Simulation summary

triclinic TlInBr2Cl (space group P1, #1); DFT-PBEsol; mean distance from Br to its nearest neighbour: 2.695 Å